Calculated properties

Ti2TaNbO8 (Cm) / PBEsol / mean density of states in a window of roughly ±0.4 eV centred on E_F 0.525 states/eV per atom
hexagonal AlPtTi (P6_3/mmc), point defect Cd_Al, 1-in-12 replacement / BEEF-vdW / mean density of states in a window of roughly ±0.4 eV centred on E_F 0.733 states/eV per atom
Pt2Cu4Al9 (R3) / TM / mean density of states in a window of roughly ±0.4 eV centred on E_F 0.237 states/eV per atom
tetragonal Mg2Ni9V (P4/mmm), point defect Ti_V, 1-in-4 replacement / r2SCAN (remark: doubtful: the average over energy may be far from the value at the Fermi level itself, and can even change the other way) / mean density of states in a window of roughly ±0.4 eV centred on E_F 0.666 states/eV per atom / spin polarisation near the Fermi level -52.11 %
tetragonal AgAl2Te4 (P-42m), neutral point defect V_Ag, supercell of 28 atoms / mBEEF / mean density of states in a window of roughly ±0.4 eV centred on E_F 0.205 states/eV per atom
tetragonal Al2GaMgZn (I4mm), point defect Li_Mg, 1-in-5 replacement / PBEsol / mean density of states in a window of roughly ±0.4 eV centred on E_F 0.234 states/eV per atom
orthorhombic B2Ir2Sr (Fddd), neutral point defect V_B, supercell of 30 atoms / r²SCAN+SOC / mean density of states in a window of roughly ±0.4 eV centred on E_F 0.240 states/eV per atom
trigonal HgIr2O6 (P-31m) / v2-sregTM / mean density of states in a window of roughly ±0.4 eV centred on E_F 0.669 states/eV per atom / spin polarisation near the Fermi level -0.81 % / largest atomic spin magnetic moment 0.440 Bohr magnetons
monoclinic PdS6Ta2 (C2/m) / BEEF-vdW / mean density of states in a window of roughly ±0.4 eV centred on E_F 0.118 states/eV per atom
monoclinic NbS4Te4W3 (Pm), point defect Sc_W (next to 1 S), 1-in-6 replacement / r2SCAN / mean density of states in a window of roughly ±0.4 eV centred on E_F 0.484 states/eV per atom
tetragonal B2V3 (P4/mbm), point defect Li_V (12-fold site), 1-in-18 replacement / HISS / mean density of states in a window of roughly ±0.4 eV centred on E_F 0.262 states/eV per atom
monoclinic HfSe2Te2Zr (Pm) / r²SCAN+D3(BJ) / mean density of states in a window of roughly ±0.4 eV centred on E_F 0.147 states/eV per atom
orthorhombic BiSbSc2 (Pbcm) / LDA / mean density of states in a window of roughly ±0.4 eV centred on E_F 0.291 states/eV per atom
Ta3V3Rh2 (R32), neutral Ta vacancy, 32-atom cell / HISS / mean density of states in a window of roughly ±0.4 eV centred on E_F 0.516 states/eV per atom
tetragonal Ba2GaIrN (P4/mmm), point defect Cs_Ba, 1-in-12 replacement / HSE06 / mean density of states in a window of roughly ±0.4 eV centred on E_F 0.505 states/eV per atom
Cr2Nb2C3Si (P3m1) / LDA / mean density of states in a window of roughly ±0.4 eV centred on E_F 0.765 states/eV per atom / spin polarisation near the Fermi level 25.99 % / largest atomic spin magnetic moment 1.512 Bohr magnetons
monoclinic AgB2Ba2O6 (C2/m), neutral point defect V_O (site 1 of 2), supercell of 66 atoms / r2SCAN / mean density of states in a window of roughly ±0.4 eV centred on E_F 0.116 states/eV per atom
monoclinic MnO8V3Zn2 (C2/m), neutral point defect v_O (site 3 of 3), supercell of 28 atoms / PBEsol / mean density of states in a window of roughly ±0.4 eV centred on E_F 0.533 states/eV per atom / spin polarisation near the Fermi level 0.86 % / net spin magnetic moment per cell 3.779 Bohr magnetons / largest atomic spin magnetic moment 3.438 Bohr magnetons
CuCoSnSe4 (Imma) / PBEsol / mean density of states in a window of roughly ±0.4 eV centred on E_F 0.377 states/eV per atom
tetragonal Si4TaZr5 (P4/m) / r²SCAN+SOC / mean density of states in a window of roughly ±0.4 eV centred on E_F 0.589 states/eV per atom
orthorhombic Ba2CuO3 (Immm), point defect Sc_Cu, 1-in-5 replacement / LDA (remark: doubtful: a missing or small moment may come from starting with too little spin, or none) / mean density of states in a window of roughly ±0.4 eV centred on E_F 0.157 states/eV per atom
cubic CoPdScZn (F-43m) / HSE06 / mean density of states in a window of roughly ±0.4 eV centred on E_F 0.314 states/eV per atom
tetragonal Cu5Pt7 (P4mm), point defect Ag_Cu (site 3 of 5), 20% Ag doping / PBEsol / mean density of states in a window of roughly ±0.4 eV centred on E_F 0.977 states/eV per atom
hexagonal BiC2Hf4Sn (P-6m2), point defect Ga_Sn, 1-in-4 replacement / HSE06 / mean density of states in a window of roughly ±0.4 eV centred on E_F 0.321 states/eV per atom
Hf2TaAlC3 (R3m), neutral C-on-Al antisite, 28-atom cell / r²SCAN+SOC / mean density of states in a window of roughly ±0.4 eV centred on E_F 0.279 states/eV per atom
Mn6Ga5 (P63/mmc), neutral Ga vacancy (next to 2 Ga and 6 Mn), 44-atom cell / r2SCAN / mean density of states in a window of roughly ±0.4 eV centred on E_F 0.594 states/eV per atom / spin polarisation near the Fermi level -40.78 % / largest atomic spin magnetic moment 3.752 Bohr magnetons
orthorhombic AlN2Zr4 (Cmcm), neutral point defect O_i, supercell of 28 atoms / HSEsol / mean density of states in a window of roughly ±0.4 eV centred on E_F 0.305 states/eV per atom
orthorhombic Ba2CoMn2NiP4 (C222) / r²SCAN+rVV10 / mean density of states in a window of roughly ±0.4 eV centred on E_F 0.479 states/eV per atom
orthorhombic Ga3In3S8 (Imm2), neutral point defect V_Ga (6-fold site), supercell of 28 atoms / MGGAC / mean density of states in a window of roughly ±0.4 eV centred on E_F 0.093 states/eV per atom
Ti7TaC4 (R3m) / HSEsol / mean density of states in a window of roughly ±0.4 eV centred on E_F 0.396 states/eV per atom
rhombohedral BaCuPdSi (R3m) / PBEsol / mean density of states in a window of roughly ±0.4 eV centred on E_F 0.480 states/eV per atom
trigonal Co5Cu2 (P3m1), point defect Ni_Co (site 5 of 10), 3.33% Ni doping / r2SCAN / mean density of states in a window of roughly ±0.4 eV centred on E_F 0.656 states/eV per atom / spin polarisation near the Fermi level -58.03 % / net spin magnetic moment per cell 51.66 Bohr magnetons / largest atomic spin magnetic moment 1.931 Bohr magnetons